DFT results

Crystal	Symmetry	Method	Mean electron mass [m_e]
triclinic AgBr6HgK	P1	r2SCAN+rVV10	1.70
rhombohedral Cs2O12Po3Ti	R-3m	r²SCAN	0.47